B8Hf5Na2Sn2 (No. 164) by r2SCAN -> magnetic moment 0.00 μB/atom
AgCuGeS3 (No. 9) by r²SCAN+rVV10 -> magnetic moment 0.00 μB/atom
IrNiPt2Ru3 (No. 62) by r2SCAN (remark: the magnetic order is undecided) -> magnetic moment 0.20 μB/atom
Hf3N4Sc (No. 221) by r2SCAN -> magnetic moment 0.00 μB/atom
Ag2Au3C3Ti4 (No. 194) by r2SCAN -> magnetic moment 0.00 μB/atom
LiMoO2 (No. 59) by r²SCAN+U -> magnetic moment 0.00 μB/atom
LuUO4 (I41/amd) by HSE06 -> magnetic moment 0.17 μB/atom
C2NSm2Ta (No. 164) by r2SCAN (remark: 4f moments left out) -> magnetic moment 0.00 μB/atom
Si7C7H9 (No. 8) by r2SCAN -> magnetic moment 0.00 μB/atom
Ac2AsSe (No. 227) by r2SCAN -> magnetic moment 0.00 μB/atom
O6RhTa2 (No. 136) by r2SCAN -> magnetic moment 0.00 μB/atom
N2NbTi (No. 12) by r2SCAN -> magnetic moment 0.00 μB/atom
C4Hf2MoTa (No. 166) by r2SCAN -> magnetic moment 0.00 μB/atom
CaNiSb (No. 216) by r2SCAN -> magnetic moment 0.00 μB/atom
Mg3O12Si4 (No. 9) by r²SCAN+rVV10 -> magnetic moment 0.00 μB/atom
Au3Ca8Si12 (No. 65) by r2SCAN -> magnetic moment 0.00 μB/atom